DFT results

[PBEsol on HSE06 geometries] monoclinic zirconia, Cu on the Zr site (CuZr), charge 0, spin 1/2, about C1 symmetry, nucleus: Zr with 7 O at 2.08 to 2.18 Å, 2.08 Å from the atom with the most spin (remark: not checked against measurements): ⁹¹Zr quadrupole coupling constant CQ = -38.7 MHz